Computed values

Na4Si3Ge (Pmm2), +1% biaxial strain in the (010) plane; DFT-r2SCAN; maximum first-shell Na–neighbour separation r_max: 3.861 Å; (010) out-of-plane strain: -0.372 %
Na2FeC5N6H4O3 (Pnnm), -1% biaxial strain in the (001) plane; DFT-PBEsol; maximum first-shell Na–neighbour separation r_max: 2.515 Å; (001) out-of-plane strain: 0.885 %
monoclinic ordered Rb0.4Na0.6Br (C2/m, #12), -1% strain applied along the [001] axis; DFT-r2SCAN; maximum first-shell Na–neighbour separation r_max: 3.055 Å; avg. transverse strain εT: 0.300 %
O'3-NiNaO2, -0.75% biaxial strain parallel to (001); DFT-r2SCAN; maximum first-shell Na–neighbour separation r_max: 2.334 Å; (001) out-of-plane strain: 0.486 %
monoclinic TaNaI6 (C2/m, #12), +1% biaxial strain parallel to (010); HSE06+D3; maximum first-shell Na–neighbour separation r_max: 3.437 Å; (010) out-of-plane strain: -0.562 %
orthorhombic HgNa (Cmcm, #63), at 1 GPa; DFT-PBEsol; maximum first-shell Na–neighbour separation r_max: 3.983 Å; dilatation ΔV/V: -5.031 %
orthorhombic Ti4Bi2NaCsO12 (Amm2, #38), -0.5% biaxial strain parallel to (001); DFT-HSE06; maximum first-shell Na–neighbour separation r_max: 2.633 Å; (001) out-of-plane strain: 0.586 %
monoclinic ZnMgLi2Na2Te4 (Cm, #8), +3.6% strain applied along the [010] axis; DFT-HSE06; maximum first-shell Na–neighbour separation r_max: 3.683 Å; avg. transverse strain εT: -0.963 %
orthorhombic PuNa3O4 (Fmmm, #69); DFT-PBEsol (remark: doubtful: the result may have an error that comes from the set-up or the analysis); maximum first-shell Na–neighbour separation r_max: 2.407 Å
Na5AgAs2S8 (Pm), -0.75% uniaxial strain along [010]; DFT-r2SCAN; maximum first-shell Na–neighbour separation r_max: 2.803 Å
Na6Si2O7 (P2/c), +1% biaxial strain in the (001) plane; DFT-r2SCAN; maximum first-shell Na–neighbour separation r_max: 2.536 Å